crystal  space group  case  theory  remark  result
Cs2TeCl4IBr  I4mm  -  PBEsol  -  volume 34.6 Å³/atom
SrPb3S4  Pm-3m, No. 221  -  HSE06  doubtful: it includes the strain energy of another functional's geometry  energy of mixing from PbS and SrS in the Fm-3m structure -16.50 meV/atom
Pb3Sn2S3Se2  R3m, No. 160  1 GPa  SevenNet-0 (machine-learned potential)  without LO-TO splitting  highest zone-center phonon 219 cm-1
ScCoSi  P4/nmm, No. 129  cell parameters taken from LuCoSi  PBEsol+SOC  -  computed band gap 0.00 eV